VCu5Al2 [Pmmm], neutral missing vanadium atom (Va_V), 32 atoms per supercell, pure elements as reference by PBEsol (remark: doubtful) => formation energy 0.61 eV
CuGeAsTe [R3m], arsenic-site silicon (Si_As), on 1 of 7 sublattice sites by r²SCAN => density of states within about 0.4 eV of the Fermi level 0.251 states/eV per atom